Crystal	Space group	Method	net spin moment [μB per atom]
WPd3	I4/mmm	DFT (r2SCAN)	0.00
potassium copper oxide (KCuO₂)	Cmcm, No. 63	r2SCAN+U	0.00
rhenium manganese carbide (Re₄MnC₃)	P6̄m2, No. 187	DFT (r2SCAN)	0.00
Co-Ni compound Co₂Ni	P3̄m1, No. 164	DFT (r2SCAN)	1.43
potassium manganese sulfide (KMnS₂)	C2/m, No. 12	DFT (r2SCAN)	0.00
Pd₆AsS	Pmc2₁, No. 26	hybrid DFT (HSE06)	0.00
strontium bismuth telluride (Sr₉Bi₂Te₆)	Cmc2₁, No. 36	r2SCAN+rVV10	0.00
MgAl6GeN8	P21	HSEsol	0.00